Simulation summary

Sb2OS2 (Cmc21), (110) surface, 14.8 Å film | hybrid DFT (HSE06) | IP: 6.07 eV
cobalt chromium oxide (CoCrO₄) (Cmcm), (110) facet, 13.4-Å-thick slab | HSE12s (remark: doubtful: this k-mesh is coarse for a metal) | IP: 6.76 eV
KGeVCl6 (P312), (11-20) surface, 13.0 Å film | DFT (LDA) | IP: 5.28 eV
nickel aluminum sulfide (NiAlS₂) (I4̄2d), (110) facet, 7.3-Å-thick slab | hybrid DFT (HSE06) | IP: 6.57 eV
Cd4HgS3Se2 (Imm2), (010) surface, 10.5 Å film | DFT-PBEsol | IP: 5.74 eV
gallium aluminum arsenide (Ga₂AlAs₃) (Cc), (010) facet, 6.9-Å-thick slab | DFT-PBEsol | IP: 5.13 eV
Hg₃S₂Se(010) surface (Cc), 12.7-Å-thick slab | r2SCAN+D3(BJ)-ATM | IP: 5.63 eV
PbSnSSe (R3m), (11-20) surface, 6.3 Å film | r2SCAN+rVV10 (remark: doubtful: the cells may differ in a second way, such as a distortion that only some of them made, so their differences needn't come from the stated change) | IP: 4.42 eV
Pb3CdS4 (Imm2), (100) surface, 8.1 Å film | HSE12+SOC | IP: 5.49 eV
Rb3TaSe2Po2 (Fmm2), (110) surface, 12.7 Å film | HSE12 | IP: 5.36 eV
InAlS2 (Ima2), (010) surface, 9.0 Å film | DFT (LDA) | IP: 5.58 eV
sodium thallium aluminum fluoride (NaTl₂AlF₆) (Fm3̄m), (110) facet, 5.9-Å-thick slab | vdW-DF3-opt2 | IP: 7.11 eV